Calculated properties

Compound  Space group  Method  Result
Sn4Pa3  I-43d, #220  DFT-PBEsol  D_calc 10.47 g/cm^3; Fermi-level density of states 1.56 per eV per atom
2H-cesium nickel fluoride  -  r²SCAN+U+rVV10  E_form -2.62 eV per atom